Simulation summary

SiO2(101) (α-cristobalite, single SiOH: 4.9 nm⁻²), surface O atom (bonded to Si, and to Mo of the adsorbate; 0.4 Å below the adsorbate-free surface's top heavy atom) beside the adsorbed product of the step O-MoCl4* + H2S → O-MoCl3(SH)* + HCl (earlier: MoCl5 binds at O-H and loses Cl as HCl), 0.61 nm⁻² coverage | r²SCAN+rVV10 (remark: the product may have lower forms) | bond length O-Si: 1.67 Å | bond length O-Mo (to the adsorbate): 1.81 Å